First-principles data

| Formula | Space group | Method | Zero-frequency permittivity ε(0) used in polaron modelling | Mode-averaged longitudinal polar-optical phonon energy [meV] |
|---|---|---|---|---|
| GaBa4Sb3O12 | I41/amd, no. 141 | r2SCAN+rVV10 | 29.0 | 56 |